vitreous LaAlO3, one Ne atom by rev-vdW-DF2 on r²SCAN+rVV10 geometries (remark: not checked against measurements; a learned potential made the glass; in some cells the top is approximate, as no saddle converged, or a structure isn't fully relaxed, or a lower site may be missing) -> median diffusion barrier over 5 cells (highest point on the lowest-barrier path through the glass, relative to the lowest-energy site) 1.57 eV